Computed values

At the MACE-MPA-0 (machine-learned potential) level, LiAgO (space group F-43m, no. 216) shows a ΔHf of -0.7 eV/atom.
According to MACE-MPA-0 (machine-learned potential), SnSi5 (space group P3m1, no. 156) has a ΔHf of 0.1 eV/atom.
According to DFT (LDA), In2PAs (space group P-4m2, no. 115) has a ΔHf of -0.2 eV/atom.
According to DFT (LDA), TaNbO4 (space group Cmmm, no. 65) has a ΔHf of -2.9 eV/atom.
According to DFT-PBE, CaPbHfTiO6 (space group P-421m) has a ΔHf of -2.8 eV/atom.
At the DFT (LDA) level, La2YAl3O9 (space group Cmmm, no. 65) (remark: doubtful: it includes the strain energy of another functional's geometry) shows a ΔHf of -3.6 eV/atom.
According to DFT-PBE, TiTaHfAl9 (space group Fmm2, no. 42) has a ΔHf of -0.4 eV/atom.
According to DFT (LDA), Mo2CSi (space group R-3m, no. 166) (remark: doubtful: it includes the strain energy of another functional's geometry) has a ΔHf of -0.1 eV/atom.
At the DFT-PBEsol level, cadmium zirconate (space group R3c, no. 161) shows a ΔHf of -2.5 eV/atom.
At the PBE+D3(BJ) level, tantalum diselenide (space group Pa-3, no. 205) shows a ΔHf of -0.3 eV/atom.
At the PET-OMat-S (machine-learned potential) level, HfNbCN (space group R3m, no. 160) shows a ΔHf of -1.2 eV/atom.
According to SevenNet-l3i5 (machine-learned potential), ScCu2InO4 (space group C2/m, no. 12) has a ΔHf of -1.8 eV/atom.
According to DFT-PBE, Mg3HgO4 (space group P2/m, no. 10) has a ΔHf of -1.9 eV/atom.
At the RPBE level, W3NbSi8 (space group P2/m, no. 10) (remark: doubtful: it includes the strain energy of another functional's geometry) shows a ΔHf of -0.3 eV/atom.
According to DFT-PBE, KLaMoO4 (space group I4mm, no. 107) has a ΔHf of -2.3 eV/atom.
According to RPBE+D3, InGaSeTe (space group Cm, no. 8) (remark: doubtful: it includes the strain energy of another functional's geometry) has a ΔHf of -0.4 eV/atom.
At the DFT-r2SCAN level, ZnSc2PbO6 (space group P-6m2, no. 187) shows a ΔHf of -2.3 eV/atom.
According to DFT-PBE, HfMoN2 (space group P-3m1, no. 164) has a ΔHf of -0.9 eV/atom.
According to r²SCAN+rVV10, SnCd2SeTe2 (space group P3m1) (remark: doubtful: it includes the strain energy of another functional's geometry) has a ΔHf of -0.4 eV/atom.
At the MACE-MPA-0 (machine-learned potential) level, Al5PAs4 (space group R3m, no. 160) shows a ΔHf of -0.5 eV/atom.
At the rev-vdW-DF2 level, GaB5N3As3 (space group P-6m2, no. 187) (remark: doubtful) shows a ΔHf of 0.5 eV/atom.
According to DFT (LDA), GeSb2SeTe3 (space group Cm, no. 8) has a ΔHf of -0.1 eV/atom.
At the DFT-r2SCAN level, Y3Sc2Ga3N8 (space group Cm, no. 8) shows a ΔHf of -1.3 eV/atom.
According to PET-MAD-S 1.6 (machine-learned potential), InGa5N6 (space group Cm, no. 8) has a ΔHf of -0.5 eV/atom.